DFT results

formula, symmetry, case, method, remark, formation energy [eV]
Ni2Si, #62, "v_{Ni} (q = 0) center, lowest-energy V_Ni site, Δμ_Ni = 0 relative to the elemental phase", r2SCAN+rVV10 on rescaled r2SCAN geometries, not checked against measurements, 1.23